DFT results

With r²SCAN+rVV10, we obtain for Ba3Pd2Bi7 (Cmmm) a L* of 79, a colour parameter a* of 1, a CIELAB b* of 3 and a metric chroma C*_ab of 3.
With DFT (r2SCAN), we obtain for Ta4Nb3V (P4/mmm) an average Bader volume per Ta atom of 19.0 Å^3, an average Bader volume per Nb atom of 17.2 Å^3 and an average Bader volume per V atom of 13.2 Å^3.
Calculations on SrGa2O(BO3)2 (R32) with DFT (r2SCAN) yield a m_e* of 0.56 m_e.
Calculations on Sc2Mg3Hf2 (Cmmm) with DFT (r2SCAN) (remark: elastically unstable) yield a 11 component of the elastic stiffness tensor in Voigt notation of 125 GPa, a 12 component of the elastic stiffness tensor in Voigt notation of 24.1 GPa, a 13 component of the elastic stiffness tensor in Voigt notation of 27.1 GPa, a 22 component of the elastic stiffness tensor in Voigt notation of 135 GPa, a 23 component of the elastic stiffness tensor in Voigt notation of 3.7 GPa and a 33 component of the elastic stiffness tensor in Voigt notation of 121 GPa.
With r²SCAN+rVV10, we obtain for La6Sb3Te2Se (C2/m) a La 5d orbital occupancy per atom of 2.1, a La 4f orbital occupancy per atom of 0.2, a lanthanum 4f band centre (filled states only, Fermi level at zero) of -2.05 eV, a Sb 5s orbital occupancy per atom of 1.5, an antimony 5s band centre (filled states only, Fermi level at zero) of -9.26 eV and a Sb 5p orbital occupancy per atom of 3.7.
Calculations on USc2C3 (Immm) with DFT (r2SCAN) yield an average volume per atom of 13.8 A^3/atom.
With DFT (r2SCAN), we obtain for ZrNbFe2 (Fm-3m) an ε_2 at 3 eV excluding the intraband (Drude) term of 19 and an ε_2 at 5 eV excluding the intraband (Drude) term of 14.
With DFT (r2SCAN), we obtain for MgVPd14 (P4/mmm) a magnetization M of 0.03 μ_B/atom.
Calculations on Ga8SbAs7 (F-43m) with DFT (r2SCAN) yield an electron effective mass m_n* (density of states) of 0.046 m_e, an effective density of states at the conduction band edge at 300 K of 2.5e+17 cm⁻³, a splitting between the lowest and second-lowest conduction bands of 0.43 eV, an effective hole mass of 0.35 m_e, a density of states effective mass of holes of 1.1 m_e and a N_v at 300 K of 3e+19 cm⁻³.
Calculations on BaAuTe2 (I-42d) with r²SCAN+rVV10 (remark: metallic, and in good metals electrons carry most of the heat) yield a K/μ of 5.14, a longitudinal wave speed c_L of 2.65 km s⁻¹, a transverse speed of sound of 1.04 km s⁻¹, an average acoustic velocity of 1.18 km s⁻¹, a Debye temperature of 110 K and a minimum lattice thermal conductivity of 0.26 W/m-K.
Calculations on Cs2NaZrOF5 (I4mm) with hybrid DFT (HSE06) yield a computed E_g^dir of 6.72 eV and a computed E_g^SOC of 6.70 eV.
With r²SCAN+rVV10 shifted to the HSE06 gap, we obtain for Li2Ba2CeSe5 (C2/m) a long-wavelength refractive index of 2.41, an ion-clamped dielectric constant of 5.83, a real part of the complex refractive index at 589 nm of 2.81, an optical birefringence (λ → ∞) of 0.203, a birefringence Δn at 589 nm of 0.355 and an E_onset (direct absorption, α = 1/μm) of 2.11 eV.